DFT results

monoclinic AlGaN₂ (space group No. 8), neutral nitrogen vacancy defect (site 1 of 4), 32-atom supercell under -3.6% (100) biaxial strain ({0001} of the parent hexagonal lattice) | PBE (remark: doubtful: the moment doesn't fit the electron count, so bands are partly filled on this k-mesh) | total spin magnetic moment of the cell: 0.540 μB | maximum local spin moment: 0.030 μB
InN (space group F-43m), neutral In vacancy, 32-atom cell | LDA | total spin magnetic moment of the cell: 3 μB | maximum local spin moment: 0.548 μB
marcasite-type FeSe₂, iodine incorporated on the selenium sublattice, 1 of 16 replaced | LDA (remark: doubtful: the moment doesn't fit the electron count, so bands are partly filled on this k-mesh) | total spin magnetic moment of the cell: 0.860 μB | maximum local spin moment: 0.146 μB
hexagonal Sn₃Zn₂O₈ (space group No. 186), nitrogen incorporated on the oxygen sublattice (next to 3 Sn), 1 of 16 replaced | r2SCAN | total spin magnetic moment of the cell: 1 μB | maximum local spin moment: 0.553 μB
CoSb3 (space group Im-3), Pd substituting for Co, 1 in 8 | PBEsol (remark: doubtful) | total spin magnetic moment of the cell: 0.210 μB | maximum local spin moment: 0.036 μB
rhombohedral TiHfPb₂O₆ (space group No. 160), silver incorporated on the lead sublattice (site 2 of 2), 25% Ag-doped | revTPSS | total spin magnetic moment of the cell: 1 μB | maximum local spin moment: 0.336 μB
cubic MnKF₃, copper incorporated on the manganese sublattice, 1 of 8 replaced | r2SCAN | total spin magnetic moment of the cell: 4 μB | maximum local spin moment: 4.567 μB
tetragonal TaCs₃O₈ (space group No. 121), chlorine incorporated on the oxygen sublattice (site 1 of 2), 1 of 16 replaced | LDA | total spin magnetic moment of the cell: 1 μB | maximum local spin moment: 0.303 μB
orthorhombic AlGaMgO₄ (space group No. 74), bismuth incorporated on the magnesium sublattice, 1 of 4 replaced | PBEsol (remark: doubtful) | total spin magnetic moment of the cell: 0.451 μB | maximum local spin moment: 0.101 μB
cubic BiCo₄Zr₄Sb₃ (space group No. 215), neutral zirconium vacancy defect (site 1 of 2), supercell of 24 atoms | rSCAN (remark: doubtful: the moment doesn't fit the electron count, so bands are partly filled on this k-mesh) | total spin magnetic moment of the cell: 2.425 μB | maximum local spin moment: 0.900 μB
tetragonal VAlO₄ (space group No. 119), mercury incorporated on the aluminum sublattice, 1 of 5 replaced | PBE (remark: doubtful) | total spin magnetic moment of the cell: 0.088 μB | maximum local spin moment: 0.006 μB
trigonal Cd₄Mg₂Se₃Te₃ (space group No. 156), antimony incorporated on the cadmium sublattice (site 2 of 4), 1 of 12 replaced | PBEsol (remark: doubtful: the moment doesn't fit the electron count, so bands are partly filled on this k-mesh) | total spin magnetic moment of the cell: 0.778 μB | maximum local spin moment: 0.186 μB
rhombohedral Ag₂ReCl₆ (space group No. 148), neutral silver vacancy defect, supercell of 36 atoms | rev-vdW-DF2 | total spin magnetic moment of the cell: 11 μB | maximum local spin moment: 2.078 μB
InGa4N5 (space group I-4), C substituting for N (next to 4 Ga), 1 in 15 | PBEsol+D3(BJ) (remark: doubtful) | total spin magnetic moment of the cell: 0.173 μB | maximum local spin moment: 0.055 μB
orthorhombic ZnMgO₂ (space group No. 26), silver incorporated on the magnesium sublattice, 1 of 8 replaced | r²SCAN+D3(BJ)-ATM | total spin magnetic moment of the cell: 1 μB | maximum local spin moment: 0.317 μB
tetragonal Bi₂O₂S (space group No. 139), phosphorus incorporated on the oxygen sublattice, 1 of 10 replaced | PBE (remark: doubtful) | total spin magnetic moment of the cell: 0.410 μB | maximum local spin moment: 0.066 μB